the study of a defect (r²SCAN+rVV10, against HSE06's band edges) run on orthorhombic BeSiP₂ (space group Pna2₁), H in an interstitial position finished: defect formation energy (DFE) with EF at the center of the band gap, under defect-favoring growth conditions = 2.02 eV
the study of a defect (r²SCAN+rVV10, against HSE06's band edges) run on trigonal Cu₂Ge₃Te₂I₄ (space group P3̄m1), H in an interstitial position finished: defect formation energy (DFE) with EF at the center of the band gap, under defect-favoring growth conditions = 1.40 eV